crystal & case & method & remark & energy of segregation from the centre of the film (negative if favourable) [eV per Nd] \\
\hline
freestanding ($\bar{1}$11)-oriented monoclinic HfO$_2$ (P21/c) thin film with a thickness of 6 cation layers & bare, doped with 2 Nd for Hf and 1 O vacancy per 44 Å² cell, dopants in the second cation layer & r2SCAN on r2SCAN+rVV10 geometries & the same calculation in r2SCAN+rVV10 missed its lab check; includes a move of the O vacancy to the surface & -0.419 \\